Simulation summary

- KEu2I5 (P21/c, no. 14): r²SCAN+rVV10 electron density of states mass 0.96 m_e, effective density of conduction states at 300 K 2.4e+19 per cm³, distance to the next conduction band of its spin 0.01 eV, distance to the conduction bottom of the other spin 0.42 eV, hole density of states mass 33 m_e, effective density of valence states at 300 K 4.8e+21 per cm³
- Y3Pt4Al4 (Immm): r²SCAN bulk modulus 127 GPa
- KLiPuBr6 (P-31c, no. 163): r²SCAN+rVV10 shifted to the HSE06 gap refractive index at long wavelengths 1.84, electronic permittivity 3.40, refractive index at 589 nm 1.95, birefringence at long wavelengths 0.066, birefringence at 589 nm 0.132, onset of direct absorption at 1 per μm 2.32 eV
- TaW5Mo3 (P-1): r²SCAN formation energy -0.1 eV/atom